DFT results

* monoclinic La3AsN (space group C2/m): r2SCAN+rVV10 total magnetic moment per atom 0.0 μB per atom
* monoclinic LaY3Sc (space group C2/c): r2SCAN La 5d electron count per atom (filled states) 2.5, DOS-weighted average of E − EF over occupied La 5d states -0.96 eV, La 4f electron count per atom (filled states) 0.1, DOS-weighted average of E − EF over occupied La 4f states -0.57 eV, Y 4d electron count per atom (filled states) 2.0, DOS-weighted average of E − EF over occupied Y 4d states -0.90 eV